otherwise H-covered Si(001)-2×1, reaction Ga(C2H5)2* → GaH(C2H5)* + C2H4(g) (β-hydride elimination; the group's β H atom goes to the Ga atom that bore the alkyl) at the two atoms of one dimer (Si-Ga(C2H5)2 and Si-H), 2.36 nm² cell by r2SCAN+rVV10 → zero-point correction to the reaction energy (to the separated products) -0.19 eV
Si4O5N2 in the amorphous state, reaction Si-N + H2O → Si-OH + H-N of one molecule with one Si-N bond, single representative site, d(Si–N) = 1.73 Å, attacked Si coordination: 2 O + 2 N, leaving N coordination: 3 Si, ∠Si–N–Si = 131° and 131° to the breaking bond by r2SCAN+rVV10 (remark: a learned potential made the glass; the attacked bond doesn't fully break) → change in zero-point energy on reaction (from the free molecule and the empty glass) 0.14 eV
hydroxylated m-ZrO2(-111) [4.5 bridging OH nm⁻²], etch step *Zr + *OH + HCl(g) → *Zr-Cl + H2O(g) (HCl turning OH into H2O), 1.33 nm² slab cell by r2SCAN+rVV10 → ZPE(separated products) − ZPE(separated reactants) 0.04 eV
Si0.5Ge0.5(001) 2×1 surface with spectator H adatoms away from the reaction site, its in-plane lattice fixed to that of Si (−2.0% strain), reaction Ge2H6(g) → GeH3* + GeH3* (dissociative adsorption) at the two atoms of one dimer (bare Ge and bare Ge), in-plane supercell area 2.36 nm² by r2SCAN+rVV10 (remark: one random arrangement of the alloy; other bonds change too; the product isn't quite the equation's) → zero-point vibrational energy (ZPVE) correction to the reaction energy of the product relative to the separated reactants -0.03 eV
Re(0001) with 1.0 Cl/nm² on the terrace, etch step *ReCl2 + *Cl → ReCl3(g) (the Re is an adatom, and takes Cl from the terrace), 1.05 nm² slab cell by r2SCAN+rVV10 (remark: the open-shell product is less sure) → ΔZPE for the step to the separated products -0.04 eV
a-SiO2 with 4.1 surface OH sites per nm², etch step (*O)2SiF2 + NH3(g) → (*O)SiF2(NH2) + *OH (NH3 breaking the Si-O back bond; once the site has reacted with 1 HF), Si site with initial bond lengths Si-F 1.57, 1.58 Å and Si-O 1.59, 1.61 Å, breaking the 1.59 Å bond, 1.45 nm² cell by r2SCAN+rVV10 (remark: one patch of a glass that a learned potential made; one site of one small amorphous model; other bonds change too; the surface is metastable, as it has a lower form) → change in zero-point energy from the separated reactants to the product 0.08 eV
hydroxylated bixbyite In2O3(111) with 3.4×10¹⁴ cm⁻² bridging OH groups, reaction O-H* + HfCl4 → O-HfCl3* + HCl (first ligand exchange), in-plane supercell area 1.78 nm² by r2SCAN+rVV10 (remark: other bonds change too) → ZPE contribution to the overall reaction energy, with reactants and products both at infinite separation -0.10 eV
Mo(110) with 3.6 O/nm² on the terrace, etch step *MoO + *O → MoO2(g) (the Mo is an adatom, and takes O from the terrace), 1.12 nm² slab cell by r2SCAN+rVV10 (remark: the open-shell product is less sure) → ΔZPE for the step to the separated products -0.04 eV
Zr2Al2O7 in the amorphous state, reaction Zr-O + H2O → Zr-OH + H-O of one molecule with one Zr-O bond, one scissile bond of 2.18 Å selected for a low-lying transition state, with 6 O around the target Zr and 3 Zr around the leaving O, whose other bonds are at 104° and 133° to it by r2SCAN+rVV10 (remark: a learned potential made the glass; other bonds change too; the attacked bond doesn't fully break) → change in zero-point energy on reaction (from the free molecule and the empty glass) 0.13 eV
HfO2(-111) (monoclinic, fluorinated surface, 18.3 F/nm²), ligand transfer F* + SiCl2(CH3)2 → Cl* + SiFCl(CH3)2, which hands Cl to a top Hf atom (originally bonded to 5 F and 3 O), 1.31 nm² slab cell by r2SCAN+rVV10 (remark: the ligand ends on another atom; the starting site has a lower form; the surface is metastable, as it has a lower form) → ZPE(separated products) − ZPE(separated reactants) 0.00 eV
Al2O3 in the amorphous state, reaction Al-O + H2 → Al-H + H-O of one molecule with one Al-O bond, one bond chosen as representative, 1.83 Å long, coordination 5 O at the attacked Al and 3 Al at the leaving O, angles to the bond at that O 98° and 107° by r2SCAN+rVV10 (remark: a learned potential made the glass; other bonds change too) → change in zero-point energy on reaction (from the free molecule and the empty glass) 0.30 eV
bare wurtzite ZnO(10-10), ligand transfer O* + PCl3 → O-PCl2* + Cl*, which hands Cl to a top Zn atom (originally bonded to 3 O), 1.34 nm² cell by r2SCAN+rVV10 → zero-point vibrational energy correction to the reaction energy, separated reactants to product 0.02 eV